First-principles data

Calculations on a (011)-oriented orthorhombic cesium perrhenate surface (half a plane of O termination above Re, half a plane of O and O, from the bulk band edges) with r2SCAN yield an electron affinity (EA) of 3.96 eV. With HSE06, we obtain for the (001) surface of ZnMoO4 (P-1) (ending in 3 O over Zn, from the bulk band edges) an electron affinity (EA) of 3.77 eV. With HSE06, we obtain for a (010)-oriented orthorhombic gallium ferrite surface (O termination above half a plane of O and Fe, from the bulk band edges) an electron affinity (EA) of 4.51 eV. Calculations on the (010) surface of InTeCl (P21/c) (ending in Cl over In, from the bulk band edges) with r2SCAN+rVV10 yield an electron affinity (EA) of 4.92 eV. Calculations on a (001)-oriented Ca2Fe7O11 surface (C2/m) (half a plane of O termination above Fe and O, from the bulk band edges) with r2SCAN yield an electron affinity (EA) of 4.24 eV. With HSE06, we obtain for a (10-11)-oriented SrCaCu2As2 surface (P-3m1) (half a plane of Ca termination above Cu, from the bulk band edges) an electron affinity (EA) of 1.91 eV. With r2SCAN+rVV10, we obtain for a (110)-oriented Ag2ScGaSe4 surface (I-4) (Se termination above AgSc, from the bulk band edges) an electron affinity (EA) of 5.03 eV. Calculations on a (100)-oriented Ba2Cu3VS6 surface (C2/c) (Ba termination above 3 S, from the bulk band edges) with HSE06 yield an electron affinity (EA) of 3.23 eV. Calculations on a (010)-oriented CuCdVO4 surface (Cmcm) (2 O termination above Cu, from the bulk band edges) with r2SCAN yield an electron affinity (EA) of 4.41 eV. Calculations on a (010)-oriented monoclinic lanthanum orthophosphate surface (O termination above O and LaPO, from the bulk band edges) with HSE06 yield an electron affinity (EA) of 0.65 eV. With r2SCAN+rVV10, we obtain for a (10-110)-oriented GeSb2Se4 surface (R-3m) (Se termination above Sb, from the bulk band edges) an electron affinity (EA) of 4.25 eV. Calculations on the (10-3) surface of Ca4Nb2O9 (P21/c) (ending in O over CaNb2O4, from the bulk band edges) with HSE06 yield an electron affinity (EA) of 1.90 eV. With r2SCAN, we obtain for a (110)-oriented stannite CuZn2InS4 surface (S termination above 2 Zn, from the bulk band edges) an electron affinity (EA) of 4.39 eV. With HSE06, we obtain for a (102)-oriented Ag2InGaS4 surface (I-4) (S termination above Ag2InGaS3, from the bulk band edges) an electron affinity (EA) of 4.63 eV. With r2SCAN+rVV10, we obtain for a (001)-oriented Cd4TeSeS2 surface (I-42m) (half a plane of Cd termination above TeSe, from the bulk band edges) an electron affinity (EA) of 4.41 eV. Calculations on a (10-1)-oriented YWN3 surface (P21/m) (N termination above Y, from the bulk band edges) with HSE06 yield an electron affinity (EA) of 2.87 eV. With HSE06, we obtain for a (201)-oriented La4Bi2S9 surface (Pnma) (LaS termination above S and La, from the bulk band edges) an electron affinity (EA) of 4.34 eV. Calculations on a (001)-oriented ordered Mg0.8Cd0.2S surface (I-4m2) (half a plane of Cd termination above S, from the bulk band edges) with r2SCAN yield an electron affinity (EA) of 2.98 eV. Calculations on the (001) surface of CsCN7 (P212121) (ending in N over N, from the bulk band edges) with r2SCAN yield an electron affinity (EA) of 2.84 eV. Calculations on a (11-4)-oriented Cu10Hg3Zn2Sn5S20 surface (C2) (Cu10S10 termination above Hg3Zn2Sn5S10, from the bulk band edges) with r2SCAN yield an electron affinity (EA) of 5.48 eV. With HSE06, we obtain for a (01-12)-oriented Ba4PtO6 surface (R-3c) (half a plane of Ba termination above O, from the bulk band edges) (remark: The ionisation energy lies outside the usual range, so it may be wrong) an electron affinity (EA) of -1.71 eV. Calculations on a (0001)-oriented ordered Ba0.5Ca0.5As surface (P-6m2) (half a plane of Ba termination above As, from the bulk band edges) with r2SCAN+rVV10 (remark: The ionisation energy lies outside the usual range, so it may be wrong) yield an electron affinity (EA) of 1.22 eV. Calculations on the (001) surface of vlodavetsite (Ca2Al(SO4)2ClF2·4H2O) (F termination above 4 H, from the bulk band edges) with r2SCAN yield an electron affinity (EA) of 2.46 eV. Calculations on a (112)-oriented LaCuTeSe surface (P21/c) (La2CuTeSe termination above Se, from the bulk band edges) with r2SCAN+rVV10 yield an electron affinity (EA) of 3.66 eV.